Calculated properties

gas-phase dissociative electron attachment e⁻ + Mo(acac) → Mo⁻ + acac, acac: acetylacetonato by PBE0-D3(BJ)//ωB97X-D3(BJ) (remark: not checked against measurements; a ground state's spin is unsure) -> thermochemical threshold energy at 0 K 2.67 eV
gaseous FeCl2(CO)3, name: tricarbonyldichloroiron by ωB97M-V//ωB97X-D3(BJ) (remark: a ground state's spin is unsure) -> ground-state spin multiplicity 5
amorphous Al2O3 with 7.2×10¹⁴ OH/cm², reaction MoCl5 → MoCl4* + Cl* at a full inhibitor layer of trichloro(propyl)silane (bound by Si(nPr)Cl3 + H* → SiC3H7Cl2* + HCl; 2.7 per nm²), less one molecule per cell,, 1.11 nm² cell by r2SCAN+rVV10 (remark: one patch of a glass that a learned potential made; the slab has a lower form) -> reacting Mo-O distance at the transition state 2.07 Å, reacting Cl-Al distance at the transition state 2.46 Å, reacting Mo-Cl distance at the transition state 2.93 Å
Ir (Fm-3m), freestanding 1.35 nm thick membrane with (100) surface orientation, made, 7 atomic layers by PBEsol on rescaled r2SCAN geometries (remark: this method missed its lab check on elements' work functions) -> work function 5.71 eV
CH3CH(CH3)NCHCHNC(CH2)CH3* → CH3CH(CH3)NCHCHNC(CH)CH3* + H* on Al/Ni-terminated NiAl(110) by rev-vdW-DF2 -> C-H distance in the transition state (breaking bond) 1.76 Å, magnitude of the transition state's imaginary frequency (rigid slab) 725 cm-1, net Bader charge on the adsorbate in the transition state -1.98 e, zero-point correction to the forward barrier -0.14 eV
beta-Si3N4 (P63/m), Sn on Si's site, charge -1, spin 1/2, about Cs symmetry, nucleus: N with 2 Si at 1.68 Å and 1 Sn at 2.03 Å, 2.03 Å from the atom with the most spin by DD-PBE0 on HSE06 geometries (remark: this charge is never the stable one) -> isotropic ¹⁴N hyperfine coupling a 55.4 MHz, axial ¹⁴N hyperfine coupling b (A∥ = a + 2b) 8.56 MHz, quadrupole coupling eQVzz/h of ¹⁴N -1.81 MHz, net spin on the atom (in its Voronoi cell) 0.164 electrons
Si, vanadium interstitial defect, charge +2, spin 3/2, about Td symmetry, nucleus: Si with 4 Si at 2.35 to 2.36 Å, 6.09 Å from the atom with the most spin, mean of 24 alike by PBEsol on HSE06 geometries -> net spin on the atom (in its Voronoi cell) 0.006 electrons
wurtzite GaN with 12.5% Mg and 12.5% Ti on the cation sublattice, stress-free, one quasi-random Ga36Mg6Ti6N48 cell by r2SCAN+rVV10 (remark: not checked against measurements) -> lattice constant a 3.218 Å, lattice constant c 5.171 Å